We ran r2SCAN on HSE06 geometries on a N-on-B antisite defect (N_B) in h-BN (space group P63/mmc) (at the measured lattice, charge +1, spin 1/2, about D3h symmetry, nucleus: B with 3 N at 1.44 to 1.46 Å, 4.35 Å from the atom with the most spin, mean of 3 alike) (remark: in a test radical the isotropic part was over 25% off the all-electron value) and found that its isotropic hyperfine parameter a for ¹¹B is -1.15 MHz and its ¹¹B anisotropic hyperfine constant b (A∥ = a + 2b) is 0.32 MHz.